DFT results

- InTaO3 [C2/m, #12], conduction electrons: HSE06 with spin–orbit coupling S at carrier concentration 1e+18 cm⁻³ and T = 600 K -590 uV/K, S at carrier concentration 1e+19 cm⁻³ and T = 600 K -393 uV/K, S at carrier concentration 1e+20 cm⁻³ and T = 600 K -207 uV/K, S at carrier concentration 1e+21 cm⁻³ and T = 600 K -82 uV/K